{"compound": "MnTi2O5", "space_group": "Cmcm", "system": "gap: G0W0, wavelength: 193, period: 100, width: 30, height: 150", "method": "Meep, on r2SCAN+U with the gap of VASP's G0W0@r2SCAN", "wire-grid extinction ratio at 193 nm [dB]": 32.1, "wire-grid transmittance at 193 nm [%]": 30}
{"compound": "InN", "space_group": "R3m", "method": "Meep, on r2SCAN", "wire-grid extinction ratio at 193 nm [dB]": 39.4, "wire-grid transmittance at 193 nm [%]": 29}
{"compound": "Zn3In8Sn3N14", "space_group": "P21", "method": "Meep, on r2SCAN+rVV10 with the gap of HSE06", "wire-grid extinction ratio at 193 nm [dB]": 56.8, "wire-grid transmittance at 193 nm [%]": 28}
{"compound": "CaBiO2Cl", "space_group": "Pnma", "method": "Meep, on r2SCAN with the gap of HSE06", "wire-grid extinction ratio at 193 nm [dB]": 26.9, "wire-grid transmittance at 193 nm [%]": 29}
{"compound": "Na4Ba3Ge2N6", "space_group": "C2/m", "method": "Meep, on r2SCAN with the gap of HSE06", "wire-grid extinction ratio at 193 nm [dB]": 43.7, "wire-grid transmittance at 193 nm [%]": 28}
{"compound": "NaCa2Zn4N4F", "space_group": "P21/m", "method": "Meep, on r2SCAN with the gap of HSE06", "wire-grid extinction ratio at 193 nm [dB]": 37.3, "wire-grid transmittance at 193 nm [%]": 27}
{"compound": "ReB3", "space_group": "P-6m2", "method": "Meep, on r2SCAN", "wire-grid extinction ratio at 193 nm [dB]": 30.6, "wire-grid transmittance at 193 nm [%]": 27}
{"compound": "ordered PtSe0.25S0.75", "space_group": "P-4m2", "method": "Meep, on r2SCAN with the gap of HSE06", "wire-grid extinction ratio at 193 nm [dB]": 36.6, "wire-grid transmittance at 193 nm [%]": 26}
{"compound": "SrMgZnN2", "space_group": "P3", "method": "Meep, on r2SCAN with the gap of HSE06", "wire-grid extinction ratio at 193 nm [dB]": 50.2, "wire-grid transmittance at 193 nm [%]": 28}
{"compound": "CaZn2N2", "space_group": "P-3m1", "system": "gap: HSE06, wavelength: 193, period: 100, width: 30, height: 150", "method": "an index that was given by hand", "remark": "with an index that was given by hand", "wire-grid extinction ratio at 193 nm [dB]": 59.8, "wire-grid transmittance at 193 nm [%]": 28, "film's refractive index n at 193 nm": 2.20, "film's extinction coefficient k at 193 nm": 1.17}
{"compound": "Cu3Ti2Ta2O12", "space_group": "Pn-3", "system": "gap: own, wavelength: 193, period: 100, width: 30, height: 150", "method": "Meep, on r2SCAN with the gap of r2SCANh", "wire-grid extinction ratio at 193 nm [dB]": 41.5, "wire-grid transmittance at 193 nm [%]": 29}
{"compound": "Ca2Al3", "space_group": "Fdd2", "method": "Meep, on r2SCAN", "wire-grid extinction ratio at 193 nm [dB]": 7.9, "wire-grid transmittance at 193 nm [%]": 25}